Simulation summary

Q: What does r2SCAN meta-GGA give for hexagonal CuNiSr [P6̄m2]?
A: The product of resistivity and electron mean free path along the least favourable axis is 30.9 ×10⁻¹⁶ Ω m².